DFT results

rev-vdW-DF2 run on CH3CHCH adsorbed on the Ir(111) surface (remark: some starts fell apart, so it may be short-lived) finished: nearest-neighbour C_ads–Ir_surf distance = 2.08 angstrom, d_max(C-H) within the adsorbate = 1.11 angstrom, max. C-C bond length (adsorbate) = 1.52 angstrom